* (110)-oriented Hg1 S3 Zn2 surface (P2₁), 11.4 Å film: HISS conduction band minimum below the vacuum level 3.87 eV
* Ca1 Ge2 Pd1 Ru1 (I4̄m2), neutral Vac_Ca, 25-atom cell, from the pure elements: DFT-PBEsol formation enthalpy 3.29 eV
* ordered MnGaAl₀.₇₅In₀.₂₅ (Imm2): MACE-MPA-0 (machine-learned potential) cell volume per atom 17.1 A^3/atom
* Fe8 Mn3 Si5 (Pm3̄m), neutral Vac_Si (site 2 of 3), 32-atom cell: r2SCAN+rVV10 (remark: doubtful) average DOS within approximately ±0.4 eV of the Fermi level 0.517 states/eV per atom, spin polarization around the Fermi energy 73.99 %, total spin magnetic moment of the cell 14.02 Bohr magnetons, max. atomic spin moment ms 2.746 Bohr magnetons
* Al1 Fe1 Hf1 Rh1, (110)-cut slab, about 9 Å thick: MS-B86bl net spin moment 0.23 Bohr magnetons per atom
* Cr8 Ni1 (C2/m): DFT-PBEsol average DOS within approximately ±0.4 eV of the Fermi level 1.174 states/eV per atom
* Ag1 Al1 Se2 (P4̄m2), Sn_Al, 1 in 8: DD-r2SCANH calculated ε(lowest unoccupied) − ε(highest occupied) 0.764 eV, total spin magnetic moment of the cell 1 Bohr magnetons, max. atomic spin moment ms 0.156 Bohr magnetons
* Al2 Co1 Hf2 Ir2 Ni1 (P4̄m2): optB88-vdW (remark: doubtful: it includes the strain energy of another functional's geometry) E_form -0.83 eV/atom
* Yb2GdIn3 (P-3m1): DFT-PBEsol E_form -0.52 eV/atom
* Si2GeSn (P1), neutral Cu interstitial, 32-atom cell, from the pure elements: r2SCAN+SOC (remark: doubtful: it includes the strain energy of another functional's geometry) formation enthalpy 1.25 eV
* triclinic BiTaO₄, Fe_Ta (site 2 of 2), 25% Fe: DFT-PBEsol total spin magnetic moment of the cell 5 Bohr magnetons, max. atomic spin moment ms 3.744 Bohr magnetons
* (100)-oriented Fe5 Ir4 surface (I4/mmm), 7.8 Å film: DFT-PBEsol surface energy γ 3.23 J/m²
* Si1 Sn3 Zr5 (P6₃/mcm), As_Si, 1 in 4: DFT-PBEsol substitutional energy -0.61 eV
* Ti1 V5 W6 (Immm): optB88-vdW average DOS within approximately ±0.4 eV of the Fermi level 0.983 states/eV per atom
* Li2 O1 (Fm3̄m), Ir_Li, 1 in 32: vdW-DF-cx total spin magnetic moment of the cell 2 Bohr magnetons, max. atomic spin moment ms 1.306 Bohr magnetons
* Sr4ZnCdO6 (C2/m): mBEEF (remark: doubtful: the cell and its end members may not have kept one structure) ΔE_mix vs. Immm Sr₂ZnO₃ and Immm Sr₂CdO₃ -1.409 meV atom⁻¹